Formula	Space group	Case	Method	Remark	Valence band maximum below the vacuum level [eV]
Ti2IrO5(001) surface	#12	9.7 Å film	DFT (r2SCAN)	-	4.33
KTiPSe5(001) surface	#12	13.1 Å film	DFT (PBEsol)	-	5.52
Hf3S3Se2Te	-	sheet	DFT (r2SCAN)	-	5.33
MgCdTe2(110) surface	#26	7.9 Å film	BLYP+D3(BJ)	-	5.30
rhombohedral BaBiO3(11-20) surface	-	6.2 Å film	vdW-DF2	-	5.74
Pd3NiSe8	#12	free-standing 2D crystal, 1 layer	HSE06+D3(BJ)	-	5.67
SrSbO2Cl(010) surface	#11	12.5 Å film	hybrid DFT (HSE06)	-	5.94
BaSrTe2(10-10) surface	#166	8.3 Å film	hybrid DFT (HSE06)	-	4.34
InGaSb2(010) surface	#31	18.0 Å film	DFT (PBEsol)	-	4.41
LiScSi2O6(001) surface	#15	5.0 Å film	DFT (PBEsol)	-	6.24
Mo2SSe3	Pmc21	sheet, 1 layer	rVV10	doubtful	5.75
CaZnPH(11-20) surface	#166	4.0 Å film	DFT-LDA	-	4.33
SrGaAlS4(101) surface	#125	9.2 Å film	TM	-	6.05
KBrF6(11-20) surface	#166	7.7 Å film	DFT (PBEsol)	-	8.51
Pb4CdS5(001) surface	#87	8.8 Å film	TM	-	4.66
Cd2SSe(11-20) surface	#156	4.2 Å film	HSE06@PBE	-	6.66